Computed values

We ran BEEF-vdW on Al₅P₂As₃ (C2) (remark: doubtful) and found that its mean electron effective mass is 0.33 m_e.
As measured, WO3 (P21/c) has a band gap of 2.8 eV (n-type). When Sn_W in cubic tungsten(VI) oxide (on 1 of 8 sublattice sites) is calculated with r2SCAN0, the calculated widest gap near the Fermi level is 1.679 eV and the calculated gap between filled and empty levels is 0.000 eV.
When the (110) surface of Rh5CuAl4 (P4/mmm) (4.2 Å film) is calculated with DFT (r2SCAN), the work function is 4.83 eV.
We ran TASK on Bi_S⁰ in KBiSTe (R3m) (cell size N_atoms = 28) and found that its net spin moment of the cell is 0.985 μB and its largest spin moment on one atom is 0.290 μB.